| compound | symmetry | system | theory | remark | result |
|---|---|---|---|---|---|
| Ba2Pd3In5 | Ibam, no. 72 | B_i | DFT (r2SCAN) | - | binding energy of one added B atom -0.86 eV; volume that one added B atom takes up 16.8 Å³; change of the cell's net moment with one B atom added 0.00 μB |
| MgAuSb | F-43m, no. 216 | - | DFT (r2SCAN) | - | computed band gap 0.0 eV |
| La4FeSi5O18 | Pm, no. 6 | - | DFT (r2SCAN) | the magnetic order is undecided | net magnetic moment 0.1 μB/atom |
| RbSeS4 | P-1 | (11-2) surface | r²SCAN+rVV10 | - | surface energy 0.3 J/m2 |
| La3Ir3O11 | Pn-3 | - | DFT (r2SCAN) | - | bulk modulus 162 GPa |
| W7Mo | Im-3m | (211) surface | DFT (r2SCAN) | - | surface energy 3.6 J/m2 |
| LiRh | Pm-3m, no. 221 | - | DFT (r2SCAN) | with most of the surface rearranged | elongation of the equilibrium shape 1; flatness of the equilibrium shape 1; share of the equilibrium shape on its main form of face 93 %; mean surface energy of the equilibrium shape 0.98 J/m²; formation energy of a 5 nm particle 0.163 eV per atom; sphericity of the equilibrium shape 0.96 |
| (001)-oriented Ba4As2Se surface | I-42d, no. 122 | - | DFT (r2SCAN) | - | surface energy 0.6 J/m2 |
| CsSbCl4 | P2/c, no. 13 | - | vdW-DF3-opt2 | - | volume 33 Å³/atom |
| (010)-oriented BaLaGaO4 surface | P2_12_12_1, no. 19 | - | DFT (r2SCAN) | - | surface energy 1.1 J/m2 |
| Zr3S4 | C2/m | - | DFT (r2SCAN) | - | shear modulus 42 GPa; Young's modulus 110 GPa |
| Pt7SnSi2 | I4/mmm | - | RPBE | −0.63 eV on another face | adsorption energy of H by RPBE -0.36 eV |
| CaZn16Be15Se32 | I-4, no. 82 | - | B3LYP | - | computed band gap 3.6 eV |
| SrCaYRuO6 | Pc | (010) surface | DFT (r2SCAN) | - | surface energy 1.3 J/m2 |
| CuTl2As | R3m, no. 160 | - | DFT (r2SCAN) | - | shear modulus 12 GPa; Young's modulus 30 GPa |
| Cd5SeS4 | Cmc21 | - | r²SCAN+rVV10 | - | computed band gap 1.5 eV |
| AlB2-type ZrB2 | P6/mmm | (0001) surface | RPBE | on the Zr side of (0001), nearest to Zr | barrier to splitting gaseous H2 in RPBE 0.235 eV; transition-state energy for splitting H2 in RPBE 0.24 eV |
| Zr3GaC | Cmcm | - | RPBE | −1.01 eV and −1.05 eV on other faces | adsorption energy of H by RPBE -0.594 eV |
| MgHg2CdSe4 | I-42m | interstitial N | r²SCAN+rVV10, against HSE06's band edges | - | defect's donor level, below the conduction-band bottom 0.31 eV; defect's deepest level, from the nearer band edge 0.31 eV |
| C5A3 (C5A3) | - | (111) surface plane | DFT (r2SCAN) | - | surface energy 1.3 J/m2 |
| Lu8MnGe3O20 | P1, no. 1 | - | DFT (r2SCAN) | the magnetic order is undecided | net magnetic moment 0.1 μB/atom |
| In5As3Se3 | Pmm2, no. 25 | - | the study of doping limits (r²SCAN+rVV10, against HSE06's band edges) | - | n-type doping limit below the conduction-band bottom -0.43 eV; p-type doping limit above the valence-band top 0.46 eV; higher doping limit 0.46 eV |
| CrSiSe3 | R-3, no. 148 | - | r²SCAN+rVV10 | - | largest atomic moment 2.91 μB; magnetisation 0.00 T; lead of parallel spins over the best other order -5 meV per magnetic atom |
| Hg4BeSe5 | I-4, no. 82 | - | hybrid DFT (HSE06) | - | computed band gap 0.6 eV |